Compound & Space group & System & Functional & Result \\
\hline
InH₂F + H₂ → InH₃ + HF (gas-phase protonolysis) & - & - & ωB97M-V//ωB97X-D3(BJ) & heat of reaction ΔH at 298 K 64.7 kJ mol⁻¹; Gibbs free energy change for the reaction at 100 °C and 1 bar 62.1 kJ mol⁻¹; Gibbs free energy change for the reaction at 200 °C and 1 bar 61.7 kJ mol⁻¹; Gibbs free energy change for the reaction at 300 °C and 1 bar 61.4 kJ mol⁻¹; Gibbs free energy change for the reaction at 400 °C and 1 bar 61.2 kJ mol⁻¹ \\
InAs & F4̄3m, No. 216 & (100) biaxial tension, equal in-plane strains, zero out-of-plane normal stress & r2SCAN meta-GGA & tension-positive in-plane direct stress along [010] at the highest stress reached 8.58 GPa; in-plane normal stress component orthogonal to [010] at the stress maximum (positive if tensile) 8.58 GPa; shortest interatomic distance d(In–As) at the highest stress for pairs that were neighbours before straining 2.82 Å; maximum In–As bond length at peak stress (bonds as defined in the unstrained crystal) 2.82 Å \\